Simulation summary

Crystal & Symmetry & System & Method & Remark & Result \\
\hline
Cd$_2$LiGe & F$\bar{4}$3m, No. 216 & using the Mg$_2$LiGe cell parameters & DFT (PBE) & - & density of states within about 0.2 eV of the Fermi level 0.414 states/eV per atom; mean Fermi velocity 9.094 10⁵ m/s \\
TiSeS & P-3m1 & +1.6% uniaxial strain along [11-20], other dimensions held & GFN1-xTB (tight binding) & doubtful: it relaxed to a cell whose proportions differ from the given one's by over 8% & density of states within about 0.2 eV of the Fermi level 0.632 states/eV per atom; energy relative to the unstrained cell 1.740 meV/atom; uniaxial stress, positive in tension 1.538 GPa \\
TaNbCN & P3m1, No. 156 & - & DFT (PBE) & - & density of states within about 0.2 eV of the Fermi level 0.523 states/eV per atom; mean Fermi velocity 3.653 10⁵ m/s \\
Sc$_2$ZrAs$_2$Se$_2$ & Pmmm, No. 47 & biaxially strained by +3% in the (010) plane & DFT (PBEsol) & - & density of states within about 0.2 eV of the Fermi level 0.437 states/eV per atom; energy relative to the unstrained cell 25.84 meV/atom; mean in-plane stress, positive in tension 5.891 GPa \\